Simulation summary

Crystal	Symmetry	Method	Result
C17H16N2O	P1, No. 1	r2SCAN+rVV10	electron effective mass m* 2.60 m_0
Ce3CaRb3S8	R-3m, No. 166	r2SCAN+rVV10	volume per atom 29.9 Å³ per atom
Bi3Y6As2Te	C2/m, No. 12	r2SCAN+rVV10	interband part of Im ε(ω) at a photon energy of 3 eV 13; interband part of Im ε(ω) at a photon energy of 5 eV 10
Al3PdHf3Si2	P-62m, No. 189	r2SCAN	plasma energy 3.08 eV; Fermi velocity v_F (rms) 3.14 ×10⁵ m/s; ρ_0 × λ 19.1 ×10⁻¹⁶ Ω m²; minimum plasma frequency 2.63 eV; ω_p,max 3.28 eV; ρ × λ (best axis) 18.6 ×10⁻¹⁶ Ω m²